DFT results

* Fe1 O2 Pt1, (11-20) thin film, about 8 Å thick, orientation given in the ordered crystal's axes, with nickel in place of the outermost iron: DFT (PBEsol) density of states within about 0.2 eV of the Fermi energy 0.825 states/eV per atom, spin polarization P close to the Fermi level -45.65 %, maximum site-projected spin moment 1.284 Bohr magnetons
* Al8 Ti1(001) surface (I4/mmm), 5.8 Å thick film: DFT (PBEsol) (remark: doubtful) density of states within about 0.2 eV of the Fermi energy 0.604 states/eV per atom